PBEsol predicts that Ta3Fe (Fm-3m) has an elastic Debye temperature of 293.0 K.